DFT results

compound, space group, case, method, remark, result
C-type yttria, -, "Ge replacing Y, Y site in a shell of 6 O, mean radius 2.28 Å, charge states -2 and -3 with net moments of 1 μB and 0 μB respectively", HISS, such values missed their lab check, E_abs for electron photoemission to the conduction band from q = -3 (vertical) 1.40 eV
rhombohedral YOF, R-3m, Ni on Y's site, r2SCAN, this charge state isn't settled, Bader charge of the Ni atom in charge state +3 1.61 e
"HF2⁻ + NH4⁺ cleavage of the B-O bond, borosilicate glass cluster model B(OH)F-OSi(OH)3, in water", -, "3 extra explicit H2O, [preassociated etchant] = 1 M, associative mechanism", ωB97M-V/SMD//B3LYP-D4, "this method missed its lab check; no saddle was found, so a constrained structure stands in for it", "TS3 free energy vs. free reactants (B-O bond rupture, 25 °C) 27.3 kJ mol⁻¹"
α-gallium nitride, -, "pair made of a Ga interstitial and In replacing Ga, minimum-energy configuration at every charge state", DD-r2SCAN, not checked against measurements, "lowest principal value of the force dipole tensor at defect charge q = +3, Fermi level at the top of the valence band (positive when it dilates the crystal) 20.8 eV; elastic dipole P_mid (intermediate eigenvalue, positive for outward expansion of the crystal), charge +3, E_F = VBM 30.7 eV; largest principal elastic dipole component, q = +3, Fermi level referenced to and set at the VBM (positive sign for lattice dilation) 32.9 eV"